Simulation summary

Formula; Case; Theory; Remark; Mean solute segregation energy relative to the most stable bulk Mo site (negative for binding) [eV]
Cl at the asymmetric 52.2° grain boundary (3 -4 0)/(2 -11 10) (Σ75) in bcc Mo; lowest arrangement found, 2.69 solute atoms per nm²; r²SCAN; "not checked against measurements; the solute changed the boundary's structure"; -3.20